DFT results

When an isolated B⁰–Si⁰ atom pair (lowest unrestricted SCF solution located) is calculated with scalar-relativistic r²SCAN, the net number of unpaired spins (0.07 Å apart) is 1, the net number of unpaired spins (0.1 Å apart) is 1, the net number of unpaired spins (0.125 Å apart) is 1, the net number of unpaired spins (0.15 Å apart) is 1, the net number of unpaired spins (0.2 Å apart) is 1 and the net number of unpaired spins (0.25 Å apart) is 1.

When an isolated pair of neutral S and Zn atoms (lowest electronic state found, spin-unrestricted) is calculated with scalar-relativistic Hartree-Fock (remark: unlike r2SCAN's), the net number of unpaired spins (2 Å apart) is 2.

When a neutral Ba atom interacting with a second neutral Ba atom in vacuum (lowest unrestricted SCF solution located) is calculated with scalar-relativistic CCSD(T) (remark: unlike r2SCAN's), the net number of unpaired spins (0.9 Å apart) is 0.00, the net number of unpaired spins (1 Å apart) is 0.00, the net number of unpaired spins (1.3 Å apart) is 2, the net number of unpaired spins (1.5 Å apart) is 2 and the net number of unpaired spins (1.6 Å apart) is 2.

When an isolated Zr⁰–Te⁰ atom pair (lowest unrestricted SCF solution located) is calculated with scalar-relativistic r²SCAN, the net number of unpaired spins (0.35 Å apart) is 2, the net number of unpaired spins (0.4 Å apart) is 0.00, the net number of unpaired spins (0.45 Å apart) is 0.00, the net number of unpaired spins (0.5 Å apart) is 6, the net number of unpaired spins (0.6 Å apart) is 0.00 and the net number of unpaired spins (0.7 Å apart) is 0.00.

We ran scalar-relativistic r²SCAN on an isolated Ba⁰–Ta⁰ atom pair (lowest unrestricted SCF solution located) and found that its net number of unpaired spins (0.9 Å apart) is 1, its net number of unpaired spins (1 Å apart) is 1, its net number of unpaired spins (1.1 Å apart) is 1, its net number of unpaired spins (1.2 Å apart) is 3, its net number of unpaired spins (1.3 Å apart) is 3 and its net number of unpaired spins (1.4 Å apart) is 3.

We ran scalar-relativistic r²SCAN on an isolated Na⁰–Sn⁰ atom pair (lowest unrestricted SCF solution located) (remark: the basis may hold a barely bound electron too tightly) and found that its net number of unpaired spins (0.2 Å apart) is 1.

When an isolated Ga⁰–Sr⁰ atom pair (lowest unrestricted SCF solution located) is calculated with scalar-relativistic r²SCAN, the net number of unpaired spins (0.25 Å apart) is 3, the net number of unpaired spins (0.3 Å apart) is 1, the net number of unpaired spins (0.35 Å apart) is 1, the net number of unpaired spins (0.4 Å apart) is 1, the net number of unpaired spins (0.45 Å apart) is 1 and the net number of unpaired spins (0.5 Å apart) is 1.

When an isolated Si⁰–Co⁰ atom pair (lowest unrestricted SCF solution located) is calculated with scalar-relativistic LDA (remark: unlike r2SCAN's), the net number of unpaired spins (0.45 Å apart) is 1.